First-principles data

RPBE//r²SCAN+rVV10 gives the reaction nPrCOOH → C4H7O2* + H* (by C-H scission; nPrCOOH = butanoic acid) on clean Mo(110) (surface cell area 1.12 nm²) (remark: r2SCAN+rVV10 missed its lab check on barriers) a ΔE‡ (from the adsorbed state) of 0.74 eV and a ΔETS (vs. separated reactants) of 0.35 eV. HSE06 (relaxed in HSE06) gives interstitial molecular O2 in amorphous In2O3 (site beside a cavity, triplet O2 when q = 0, no metal–O bond at either end, n-type limit with EF at the CBM, vs. O2 gas) (remark: a learned potential made the glass; not checked against measurements, and a related check on crystals missed; without dispersion; one site in one model) a defect formation energy, q = 0 of 0.87 eV and a defect formation energy, q = -1 of 0.51 eV. RPBE//rev-vdW-DF2 predicts that H(ads) on Rh(211) predosed with O to 7.5 atoms per nm² (supercell area of 1.07 nm²) (remark: the same calculation in rev-vdW-DF2 missed its lab check on clean surfaces) has a formation energy relative to H2(g) of -0.18 eV and an E_ads − E_ads(clean surface), positive if weaker of 0.25 eV. transition-state theory on r²SCAN+rVV10 predicts that the reaction [CH3O3S]* + Hf(NMe2)4 → NMe2* + [CH3O3S]Hf(NMe2)3* (Hf(NMe2)4 = tetrakis(dimethylamido)hafnium) at a full inhibitor layer of methanesulfonic acid (bound by MeSO3H + OH* → CH3SO3* + H2O; 4.2 per nm²) on a-HfO2 slab with 6.7 surface OH per nm² (cell footprint 1.19 nm², gas pressure set to 10 Pa) (remark: not checked against measurements; from a constrained structure, not a true saddle; in the adsorbed product the ligand only bridges to the surface; one patch of a glass that a learned potential made; the constraint may raise the top; the product can fall back, so it assumes a further step that takes 1 s; with estimated vibrations) has a common logarithm of the net per-site reaction rate in s⁻¹ at 150 °C, competition from other reactions ignored of -30.3, a common logarithm of the net per-site reaction rate in s⁻¹ at 250 °C, competition from other reactions ignored of -28.5 and a common logarithm of the net per-site reaction rate in s⁻¹ at 350 °C, competition from other reactions ignored of -27.3.